Calculated properties

r²SCAN+rVV10 predicts that a shorted capacitor of wurtzite Al0.67Sc0.33N (0001) on Mo(110) and under Ru(0001) (8 cation planes thick, ordered alloy with zigzag chains of the rarer cation, bcc Mo and hcp Ru strained to fit the film, abrupt single-domain model, polarized toward the top interface, planes counted from the interface that the polarization points away from) (remark: not checked against measurements) has an average Bader charge of the cations in cation plane 7 of 2.22 e and an average Bader charge of the cations in cation plane 8 of 2.10 e.

r²SCAN+rVV10 gives a short-circuited TiN(111)/ZrO2(001)/TiN(111) capacitor with a polar Pca2_1 film and Ti-terminated electrodes (8 cation planes thick, rock-salt TiN strained to fit the film, abrupt single-domain model, polarization counted from cubic fluorite, with 1 O removed for each outermost cation at its top interface, polarized toward the top interface, planes counted from the interface that the polarization points away from) (remark: not checked against measurements; the film became distorted at an interface) an average Bader charge of the cations in cation plane 7 of 2.63 e and an average Bader charge of the cations in cation plane 8 of 1.28 e.

r²SCAN+rVV10 predicts that a shorted capacitor of polar (Pca21) HfO2 (001) between Ti-ended TiB2(0001) electrodes (8 cation planes thick, AlB2-type TiB2 strained to fit the film, abrupt single-domain model, polarization counted from cubic fluorite, planes counted from the interface that the polarization points away from) (remark: not checked against measurements) has an average Bader charge of the cations in cation plane 7 of 2.61 e and an average Bader charge of the cations in cation plane 8 of 1.76 e.

r²SCAN+rVV10 predicts that a capacitor at V = 0 (film: wurtzite Zn0.67Mg0.33O (0001), both electrodes: NiAl (001) with Ni termination) (8 cation planes thick, ordered alloy with zigzag chains of the rarer cation, CsCl-type NiAl strained to fit the film, abrupt single-domain model, planes counted from the interface that the polarization points away from) (remark: not checked against measurements) has an average Bader charge of the cations in cation plane 7 of 1.40 e and an average Bader charge of the cations in cation plane 8 of 1.21 e.

r²SCAN+rVV10 predicts that a capacitor at V = 0 (film: wurtzite Al0.67Sc0.33N (0001), both electrodes: TiN (111) with Ti termination) (8 cation planes thick, ordered alloy with zigzag chains of the rarer cation, rock-salt TiN strained to fit the film, abrupt single-domain model, with Pt in place of the metal of the electrode's first plane at its top interface, polarized away from the top interface, planes counted from the interface that the polarization points away from) (remark: not checked against measurements; the electrode is strained by up to 5.6%; an electrode reconstructed) has an average Bader charge of the cations in cation plane 7 of 2.22 e and an average Bader charge of the cations in cation plane 8 of 1.76 e.

r²SCAN+rVV10 predicts that a shorted FeCAP made of (001)-oriented Pca21 ZrO2 and Mo(110) electrodes (8 cation planes thick, bcc Mo strained to fit the film, abrupt single-domain model, polarization counted from cubic fluorite, with 1/2 N added for each outermost cation at its top interface, polarized away from the top interface, planes counted from the interface that the polarization points away from) (remark: not checked against measurements) has an average Bader charge of the cations in cation plane 7 of 2.67 e and an average Bader charge of the cations in cation plane 8 of 2.27 e.

r²SCAN+rVV10 gives a shorted capacitor of polar (Pca21) Hf0.5Zr0.5O2 (001) between Ru(0001) electrodes (8 cation planes thick, ordered alloy, hcp Ru strained to fit the film, abrupt single-domain model, polarization counted from cubic fluorite, polarized from bottom to top, with one O moved from the film's outermost layer into the electrode at the top interface, one per 79 Å², neutral cell, planes counted from the interface that the polarization points away from) (remark: not checked against measurements; the electrode is strained by up to 5.9%) an average Bader charge of the cations in cation plane 7 of 2.67 e and an average Bader charge of the cations in cation plane 8 of 2.35 e.

r²SCAN+rVV10 gives a short-circuited MIM structure (insulator: wurtzite AlN(0001), electrodes: MoSi2(110)) (8 cation planes thick, tetragonal MoSi2 strained to fit the film, abrupt single-domain model, polarized from bottom to top, with one N vacancy in the outermost layer at the bottom interface, one per 75 Å², neutral cell, planes counted from the interface that the polarization points away from) (remark: not checked against measurements; an electrode reconstructed) an average Bader charge of the cations in cation plane 7 of 2.40 e and an average Bader charge of the cations in cation plane 8 of 2.25 e.

r²SCAN+rVV10 predicts that a shorted KNbO3-based FeCAP (P4mm phase, (001) orientation) with V(001) electrodes (16 cation planes thick, ending in NbO2 below and KO above, bcc V strained to fit the film, abrupt single-domain model, polarized away from the top interface, reached by spontaneous reversal from the opposite polarity, planes counted from the interface that the polarization points away from) (remark: not checked against measurements; the electrode is strained by up to 5.8%) has an average Bader charge of the cations in cation plane 7 of 0.83 e, an average Bader charge of the cations in cation plane 8 of 2.84 e, an average Bader charge of the cations in cation plane 9 of 0.83 e, an average Bader charge of the cations in cation plane 10 of 2.84 e, an average Bader charge of the cations in cation plane 11 of 0.83 e and an average Bader charge of the cations in cation plane 12 of 2.84 e.

r²SCAN+rVV10 gives a capacitor at V = 0 (film: wurtzite ZnO (0001), both electrodes: TiC (111) with C termination) (8 cation planes thick, rock-salt TiC strained to fit the film, abrupt single-domain model, planes counted from the interface that the polarization points away from) (remark: not checked against measurements; the electrode is strained by up to 5.7%; an electrode reconstructed) an average Bader charge of the cations in cation plane 7 of 1.27 e and an average Bader charge of the cations in cation plane 8 of 1.21 e.

r²SCAN+rVV10 predicts that wurtzite Al0.67Sc0.33N(0001) sandwiched between short-circuited Ru(0001) electrodes (8 cation planes thick, ordered alloy with zigzag chains of the rarer cation, hcp Ru strained to fit the film, abrupt single-domain model, with 1/3 N removed for each outermost cation at its top interface, polarized away from the top interface, planes counted from the interface that the polarization points away from) (remark: not checked against measurements) has an average Bader charge of the cations in cation plane 7 of 2.22 e and an average Bader charge of the cations in cation plane 8 of 2.12 e.